compound, symmetry, method, surface energy [J/m²]
(0 1 1)-oriented Ca3Sc8ThO16 surface, "Pmn2_1, #31", r²SCAN, 1.23